Simulation summary

Calculations on ZrReS2Te2 in P-6m2, hexagonal (at p = 2 GPa) with rev-vdW-DF2 yield an atomic volume of 22 Å³ per atom.
With DFT-PBE, we obtain for In2Ga3PSb4 in R3m an atomic volume of 31 Å³ per atom.
Calculations on Cd2ZnSe3 in P3m1 with PET-OMAD-S (machine-learned potential) yield an atomic volume of 26 Å³ per atom.
With DFT-PBE, we obtain for Au4InBi in P-6m2, hexagonal (at p = 8 GPa) an atomic volume of 20 Å³ per atom.